DFT results

Crystal  Space group  Method  Result
Fe2NbRh3  P4/mmm  r2SCAN meta-GGA  magnetic moment per atom 1.21 μB/atom
CuGe12Si16P3  P1  HSE06 hybrid DFT  calculated minimum direct energy gap 0.80 eV